First-principles data

rutile-type TiO2 with 1 Zr substituted for Ti per 8 formula units, (110) film at +2% biaxial strain, space group Cm, the ideal rutile cell's axes a ≤ b by PBEsol (remark: not checked against measurements; functionals disagree on how polar it is; for one orientation of the dopants; undoped rutile TiO2 comes out much too soft; includes local shifts around the defects) -> mean polar displacement Δ_Ti along a 0.026 Å, average polar displacement of Ti along b 0.026 Å, mean Ti polar displacement along the c axis 0.047 Å
the gas-phase ion-pair formation e⁻ + Mo(NtBu)F2 → MoF2⁻ + NtBu⁺ (rearranged) + e⁻ by ωB97M-V//ωB97X-D3(BJ) (remark: not checked against measurements; a ground state's spin is unsure) -> thermochemical threshold Eth(0 K) 9.49 eV